DFT results

MoSi (space group P2_13) was studied in r²SCAN, where its heat of formation equals -0.32 eV per atom.

La3Au2In3 (space group P-62m) was studied in r²SCAN, where its heat of formation equals -0.78 eV per atom.

La6PuO12 (space group R-3) was studied in r²SCAN, where its heat of formation equals -3.58 eV per atom.

Within r²SCAN+rVV10, BaLaAgS3 (space group Cmcm) is found to have a heat of formation of -1.95 eV per atom.